Simulation summary

TaO2Br [P4/mmm]
functional: r²SCAN
formation enthalpy: -2.48 eV/atom

rhombohedral aluminum carbide Al2C [No. 166]
functional: r2SCAN+D4
formation enthalpy: 0.10 eV/atom

orthorhombic AsBrF2 [No. 29]
functional: r2SCAN+D4
formation enthalpy: -1.64 eV/atom

rhombohedral As2PdSe2 [No. 166]
functional: r2SCAN+rVV10
formation enthalpy: -0.20 eV/atom